crystal	space group	case	theory	remark	result
fluorinated m-HfO2(-111) with 18.3 F/nm²	-	ligand transfer F* + CCl4 → Cl* + CFCl3, which hands Cl to a top Hf atom (originally bonded to 5 F and 3 O), surface unit cell of 1.31 nm²	HSE06-D3(BJ)//r2SCAN+rVV10	not checked against measurements; the starting site has a lower form; the surface is metastable, as it has a lower form	adsorption energy of the unreacted molecule (negative = exothermic) -0.51 eV; reaction energy to the adsorbed products, referenced to the separated reactants, excluding desorption 0.37 eV; ΔE (separated reactants → separated products, most stable surface structure found) 0.09 eV
HNMe2 adsorbed on α-cristobalite SiO2(101) with 4.9 OCH3 per nm²	-	undissociated, 0.61 molecules/nm²	rev-vdW-DF2//r2SCAN+rVV10	not checked against measurements; distant slab atoms move, so it may depend on the cell's size	adsorption energy (negative if bound) -0.35 eV
monoclinic ZrO2	P21/c	Nb on Zr's site next to Y on Zr's site, charge -1, spin 1/2, about C1 symmetry, nucleus: Y with 7 O at 2.18 to 2.37 Å, part of the defect, 3.33 Å from the atom with the most spin	PBEsol on HSE06 geometries	hardly checked against measurements for such a metal; the isotropic part lacks core polarization	A_iso(⁸⁹Y) -1.11 MHz; anisotropic ⁸⁹Y hyperfine parameter b (A∥ = a + 2b) -0.18 MHz